First-principles data

Within DFT-r2SCAN, Ga₂NiRh₃ (P3̄m1) (shear strain of +0.75% between the [0001] and [112̄0] directions) (remark: doubtful: two programs disagree under PBEsol) is found to have a net moment of 0.30 μB/atom. Within PBEsol+SOC, iron tetrafluoride (Cmmm) (remark: not the ground state) is found to have a net moment of 0.00 μB/atom. CrTiSi3C5 (P3m1) (-0.5% biaxial strain in the (0001) plane) was studied in DFT-r2SCAN, where its net moment equals 0.20 μB/atom. Within DFT (LDA), S₃SeVW (P3m1) is found to have a net moment of 0.09 μB/atom. La2CoNiO6 (R-3) (+3.6% shear strain between [11-20] and [1-100]) was studied in DFT-r2SCAN, where its net moment equals 0.30 μB/atom. Within DFT-PBEsol, CrPt₄ (I4/m) (remark: not the ground state) is found to have a net moment of 0.21 μB/atom. Within PBEsol+U+SOC, F₆InSbV (P3) (ε_biax = +1% in the (0001) plane) is found to have a net moment of 0.33 μB/atom. Na2TiCrSe4 (P2/m) was studied in WC, where its net moment equals 0.50 μB/atom.